Within DFT-r2SCAN, TlFe2S2 (space group Cmcm) is found to have an average QTAIM atomic volume of Tl of 27.7 Å3, an average QTAIM atomic volume of Fe of 11.9 Å3 and an average QTAIM atomic volume of S of 23.4 Å3. Within DFT-r2SCAN, ZrRh6Ge3P (space group P-6m2) is found to have an average QTAIM atomic volume of Zr of 14.8 Å3, an average QTAIM atomic volume of Rh of 15.8 Å3, an average QTAIM atomic volume of Ge of 13.5 Å3 and an average QTAIM atomic volume of P of 11.6 Å3. Within DFT-r2SCAN, arsenopyrite-type IrN2 is found to have an average QTAIM atomic volume of Ir of 12.0 Å3 and an average QTAIM atomic volume of N of 7.7 Å3. Within DFT-r2SCAN, VFe4Ge (space group C2/m) is found to have an average QTAIM atomic volume of V of 10.2 Å3, an average QTAIM atomic volume of Fe of 12.0 Å3 and an average QTAIM atomic volume of Ge of 15.2 Å3. Within DFT-r2SCAN, HoAl3C3 (space group P63/mmc) is found to have an average QTAIM atomic volume of Ho of 13.6 Å3, an average QTAIM atomic volume of Al of 4.5 Å3 and an average QTAIM atomic volume of C of 19.9 Å3. Within r²SCAN+U+rVV10, Cs2MnPdBr6 (space group Fm-3m) is found to have an average QTAIM atomic volume of Cs of 35.7 Å3, an average QTAIM atomic volume of Mn of 11.8 Å3, an average QTAIM atomic volume of Pd of 16.9 Å3 and an average QTAIM atomic volume of Br of 33.4 Å3. Within DFT-r2SCAN, PtZnIn4 (space group P4/mmm) is found to have an average QTAIM atomic volume of Pt of 25.6 Å3, an average QTAIM atomic volume of Zn of 18.6 Å3 and an average QTAIM atomic volume of In of 22.5 Å3. Within DFT-r2SCAN, Pd3Ga (space group I4/mcm) is found to have an average QTAIM atomic volume of Pd of 15.8 Å3 and an average QTAIM atomic volume of Ga of 11.5 Å3. RbZnSbTe3 (space group Cmcm) was studied in r²SCAN+rVV10, where its average QTAIM atomic volume of Rb equals 29.1 Å3, its average QTAIM atomic volume of Zn equals 16.5 Å3, its average QTAIM atomic volume of Sb equals 24.2 Å3 and its average QTAIM atomic volume of Te equals 43.5 Å3. Cs2NaYbI6 (space group Fm-3m) was studied in r²SCAN+rVV10, where its average QTAIM atomic volume of Cs equals 44.0 Å3, its average QTAIM atomic volume of Na equals 9.3 Å3, its average QTAIM atomic volume of Yb equals 15.7 Å3 and its average QTAIM atomic volume of I equals 53.9 Å3. Within r²SCAN+rVV10, C8H5NO2 (space group P-1) is found to have an average QTAIM atomic volume of C of 9.5 Å3, an average QTAIM atomic volume of H of 4.8 Å3, an average QTAIM atomic volume of O of 16.5 Å3 and an average QTAIM atomic volume of N of 21.9 Å3. Within DFT-r2SCAN, Ca2YAl9 (space group R-3m) is found to have an average QTAIM atomic volume of Ca of 14.4 Å3, an average QTAIM atomic volume of Y of 18.0 Å3 and an average QTAIM atomic volume of Al of 21.3 Å3. Within r²SCAN+U, CuMn3O8 (space group R-3m) is found to have an average QTAIM atomic volume of Cu of 7.5 Å3, an average QTAIM atomic volume of Mn of 6.7 Å3 and an average QTAIM atomic volume of O of 13.0 Å3. Within r²SCAN+rVV10, C8H12Cl6N6O2Sn (space group P-1) is found to have an average QTAIM atomic volume of Sn of 12.3 Å3, an average QTAIM atomic volume of C of 7.7 Å3, an average QTAIM atomic volume of O of 16.6 Å3, an average QTAIM atomic volume of N of 14.2 Å3, an average QTAIM atomic volume of H of 3.6 Å3 and an average QTAIM atomic volume of Cl of 31.1 Å3. Within DFT-r2SCAN, LaSeS (space group P21/c) is found to have an average QTAIM atomic volume of La of 20.6 Å3, an average QTAIM atomic volume of Se of 25.0 Å3 and an average QTAIM atomic volume of S of 28.3 Å3. C12H14N2O5 (space group P-1) was studied in r²SCAN+rVV10, where its average QTAIM atomic volume of C equals 8.7 Å3, its average QTAIM atomic volume of H equals 4.8 Å3, its average QTAIM atomic volume of O equals 17.4 Å3 and its average QTAIM atomic volume of N equals 10.8 Å3.